An O atom (neighbours In at 2.07 Å (which has 6 O), In at 2.07 Å (4 O), In at 2.17 Å (6 O); 3.09 Å from the defect) at an O vacancy (charge +1; the missing O was bonded to 1 In, 1 Ga and 2 Zn; nearest metals Ga at 1.9 Å, In at 2.2 Å, Zn at 2.4 Å, Zn at 2.6 Å and Ga at 3.4 Å) in amorphous InGaZnO4 cooled from the melt at 270 K/ps was studied in LAK on r2SCAN geometries (remark: a learned potential made the glass; this form is never the stable one in HSE06), where its spin-up minus spin-down s-electron count in the atomic PAW sphere equals 0.004 electrons and its p-orbital spin population in the atom's PAW sphere equals 0.048 electrons.